ordered Sn0.5Ge0.5S0.5Se0.5 [P21/m], freestanding sheet, 2-layer slab | HSE06@PBE | calculated band gap 1.31 eV
CrZn4 [I4/m], (110) surface, 4.2 Å film | HSE12s | magnetic moment 0.72 μB/atom